We ran LDA on TiIrRhIn (I-4m2, #119) (biaxially strained by -0.5% in the (001) plane) and found that its mean density of states in a window of roughly ±0.2 eV centred on EF is 0.308 states/eV per atom, its average Fermi velocity is 6.380 10⁵ m/s, its energy relative to the unstrained structure is 0.732 meV atom⁻¹ and its average in-plane stress (tensile positive) is -1.358 GPa.
When beta-strontium disilicide is calculated with PBEsol+D3(BJ), the mean density of states in a window of roughly ±0.2 eV centred on EF is 0.305 states/eV per atom.
When TaTiZnGa (I-4m2, #119) (with the lattice vectors of ZrTiZnGa) is calculated with MS1, the mean density of states in a window of roughly ±0.2 eV centred on EF is 0.618 states/eV per atom and the average Fermi velocity is 4.168 10⁵ m/s.
We ran r²SCAN on TiWGe4 (F222, #22) and found that its mean density of states in a window of roughly ±0.2 eV centred on EF is 0.347 states/eV per atom, its orientationally averaged unscreened plasma frequency is 2.994 eV and its (ρλ)_avg over directions is 24.27 10⁻¹⁶ Ω m².
When InHgBi2As2 (Pm, #6) is calculated with AM05, the mean density of states in a window of roughly ±0.2 eV centred on EF is 0.421 states/eV per atom.
When ZrNi6Al (P4/mmm, #123) is calculated with rSCAN, the mean density of states in a window of roughly ±0.2 eV centred on EF is 0.688 states/eV per atom.
We ran PBEsol on Dy2CuAu (Fm-3m) (+4.5% shear strain between [110] and [001]) and found that its mean density of states in a window of roughly ±0.2 eV centred on EF is 3.933 states/eV per atom, its average Fermi velocity is 0.875 10⁵ m/s, its spin polarisation near the Fermi level is -85.73 %, its maximum local spin moment is 4.654 μB, its energy relative to the unstrained structure is -48.13 meV atom⁻¹ and its stress in shear is 1.527 GPa.
We ran r²SCAN on LaRu2GeP (I4mm) (+1% biaxial strain in the (001) plane) and found that its mean density of states in a window of roughly ±0.2 eV centred on EF is 0.409 states/eV per atom, its energy relative to the unstrained structure is 3.300 meV atom⁻¹ and its average in-plane stress (tensile positive) is 2.987 GPa.
When L12 VRh3 (under uniaxial strain of -1.2% in the [001] direction) is calculated with LDA, the mean density of states in a window of roughly ±0.2 eV centred on EF is 0.580 states/eV per atom, the average Fermi velocity is 4.990 10⁵ m/s, the energy relative to the unstrained structure is 1.942 meV atom⁻¹ and the uniaxial stress σ (positive in tension) is -4.139 GPa.
When molybdenum mononitride (MoN) (P-62m, #189) is calculated with PBEsol, the mean density of states in a window of roughly ±0.2 eV centred on EF is 0.814 states/eV per atom, the orientationally averaged unscreened plasma frequency is 4.328 eV, the free-carrier plasma energy in the ab plane is 4.324 eV, the Drude ħω_p (c-axis component) is 4.334 eV, the (ρλ)_avg over directions is 9.130 10⁻¹⁶ Ω m² and the basal-plane ρλ is 9.927 10⁻¹⁶ Ω m².
When MgCuZnCdSe4 (I-4, #82) (external pressure of 2 GPa) is calculated with HSE06, the mean density of states in a window of roughly ±0.2 eV centred on EF is 0.537 states/eV per atom.
When Ba2Ag (I4/mmm, #139) is calculated with HSE06, the mean density of states in a window of roughly ±0.2 eV centred on EF is 0.862 states/eV per atom and the average Fermi velocity is 4.443 10⁵ m/s.
When LiMn3S4F2 (P-3m1, #164) (under uniaxial strain of -1% in the [11-20] direction) is calculated with HSE06, the mean density of states in a window of roughly ±0.2 eV centred on EF is 0.128 states/eV per atom, the spin polarisation near the Fermi level is 100 % and the maximum local spin moment is 4.277 μB.
We ran r²SCAN+rVV10 on ordered Hf0.75Zr0.25N (Pmm2, #25) and found that its mean density of states in a window of roughly ±0.2 eV centred on EF is 0.255 states/eV per atom.
We ran HSE06 on CuInBi (P63mc, #186) (with the lattice vectors of AuInBi) and found that its mean density of states in a window of roughly ±0.2 eV centred on EF is 0.426 states/eV per atom.
We ran HSE06 on La2PtCu (Amm2, #38) and found that its mean density of states in a window of roughly ±0.2 eV centred on EF is 0.742 states/eV per atom, its average Fermi velocity is 4.201 10⁵ m/s, its GH is 13.98 GPa, its VRH-averaged elastic modulus E is 39.02 GPa, its ν_VRH is 0.396 and its polycrystalline longitudinal elastic wave velocity vl is 3.057 km s⁻¹.
We ran PBEsol on NbWSSe3 (P3m1, #156) and found that its mean density of states in a window of roughly ±0.2 eV centred on EF is 0.514 states/eV per atom.
When cupric oxide (CuO) (R3m, #160) is calculated with v2-sregTM, the mean density of states in a window of roughly ±0.2 eV centred on EF is 1.169 states/eV per atom.
We ran r²SCAN on Ir2PtNi (I-4m2, #119) (+1.5% biaxial strain in (001), no Poisson relaxation) and found that its mean density of states in a window of roughly ±0.2 eV centred on EF is 1.188 states/eV per atom, its average Fermi velocity is 3.359 10⁵ m/s, its energy relative to the unstrained structure is 13.13 meV atom⁻¹ and its average in-plane stress (tensile positive) is 9.742 GPa.
We ran LDA on ScGeSbTe4 (R3m, #160) (biaxially strained by -1.5% in the (0001) plane) and found that its mean density of states in a window of roughly ±0.2 eV centred on EF is 0.137 states/eV per atom, its energy relative to the unstrained structure is 3.340 meV atom⁻¹ and its average in-plane stress (tensile positive) is -1.238 GPa.
We ran r²SCAN+SOC on In5AsSb4 (R3m) (on the lattice of Ga5AsSb4) and found that its mean density of states in a window of roughly ±0.2 eV centred on EF is 0.014 states/eV per atom.
When ScZrAg4Ga2 (P-6m2, #187) is calculated with HSE06, the mean density of states in a window of roughly ±0.2 eV centred on EF is 0.236 states/eV per atom.
We ran LDA on YScCSe (P-6m2) and found that its mean density of states in a window of roughly ±0.2 eV centred on EF is 0.097 states/eV per atom.
When SiGe4C (P3m1, #156) (external pressure of 6 GPa) is calculated with vdW-DF3-opt2, the mean density of states in a window of roughly ±0.2 eV centred on EF is 0.097 states/eV per atom.